crystal  case  method  remark  thermodynamic transition level ε(0/-1) relative to the 4H-SiC valence band maximum [eV]
a C dangling bond (backed by three Si, a C adatom over a second-layer C) near the interface of SiO2 on the polar faces of 4H-SiC (model 2)  0.4 Å into the amorphous SiO2 from interface 1, the Si face, (0001), of 4H-SiC against SiO2  r2SCAN  one site in one model; one charge is only metastable; the same calculation in HSE06 missed its lab check  2.94